Simulation summary

SiH(a) → H(a) + Si(a) dissociation step on the Mo(321) facet
functional: harmonic transition-state theory on RPBE//rev-vdW-DF2
lg(k_fwd/s⁻¹) at 200 °C: 12.9
lg(k_fwd/s⁻¹) at 300 °C: 12.9
lg(k_fwd/s⁻¹) at 400 °C: 13.0
log10 of the reverse rate constant in s⁻¹ at 300 °C, per site at unit coverages: 6.9

reaction Ru(CH2CHCHCH2)(PhEt)* + O* → Ru(CH2CHCHCH)(PhEt)* + OH* on Ru(10-11), PhEt: ethylbenzene
functional: harmonic transition-state theory on optB88-vdW//rev-vdW-DF2
remark: the same calculation in rev-vdW-DF2 missed its lab check on barriers
log10(kf/s⁻¹) at 200 °C, per site at unit coverages: -2.3
log10(kf/s⁻¹) at 300 °C, per site at unit coverages: 0.5
log10(kf/s⁻¹) at 400 °C, per site at unit coverages: 2.4
log10 of the reverse rate constant in s⁻¹ at 300 °C, per site at unit coverages: 4.9

the reaction SiHOC(CH3)(CHC(CH3)(O))* → SiOC(CH3)(CHC(CH3)(O))* + H* on Ir(111)
functional: harmonic transition-state theory on optB88-vdW//rev-vdW-DF2
remark: the same calculation in rev-vdW-DF2 missed its lab check on barriers
lg(k_fwd/s⁻¹) at 200 °C: 9.2
lg(k_fwd/s⁻¹) at 300 °C: 9.9
lg(k_fwd/s⁻¹) at 400 °C: 10.4
log10 of the reverse rate constant in s⁻¹ at 300 °C, per site at unit coverages: 10.0

CH3CHO(ads) → CH3CO(ads) + H(ads) on the Rh(111) surface
functional: harmonic transition-state theory on RPBE//rev-vdW-DF2
remark: the saddle is mainly another motion than the bond's breaking
lg(k_fwd/s⁻¹) at 200 °C: 12.5
lg(k_fwd/s⁻¹) at 300 °C: 12.7
lg(k_fwd/s⁻¹) at 400 °C: 12.9
log10 of the reverse rate constant in s⁻¹ at 300 °C, per site at unit coverages: 4.2
log10 γ at 300 °C, γ = reaction probability per gas-surface collision: -5.8